crystal; symmetry; system; functional; remark; calculated VBM–CBM gap [eV]
orthorhombic HfTi2VO8; Imm2, orthorhombic; -; WC; -; 0.00
trigonal HfZr2CN2; P3m1, trigonal; pressure: 4 GPa; PBE; -; 0.00
stannous oxide (SnO); -; two-dimensional (2D) nanosheet, constrained to the PbO lattice; HSE06@PBE; -; 3.44
trigonal SnHfS4; P3m1, trigonal; -; HSE06@PBE; -; 1.91
trigonal ordered Zr0.5Ti0.5N; P-3m1, trigonal; constrained to the ZrMoN2 lattice; LDA (VWN); -; 0.00
Hf3TiS8; I-42m; -; PBE; -; 0.64
monoclinic TaNb2VO10; Pm, monoclinic; under uniaxial strain of +2.4% in the [010] direction, other dimensions fixed; HSE06; -; 2.73
MnFePt3Ni3; P-4m2; on the lattice of MnFeCo3Ni3; r2SCAN+rVV10; -; 0.00
WMoTe4; Pmmn; -; HSE06@PBE; doubtful: the k-points may have missed a band edge, or a crossing of bands; 1.16
Cd2ZnCl6; -; two-dimensional (2D) nanosheet, +3.6% in-plane biaxial strain; HSE06; -; 5.64
tetragonal SrCaHf2O6; P4/mmm, tetragonal; constrained to the SrPbHf2O6 lattice; HSE06@PBE; -; 5.48
monoclinic TaMoS4; C2/m, monoclinic; under uniaxial strain of +1.5% in the [010] direction; optB88-vdW; -; 0.00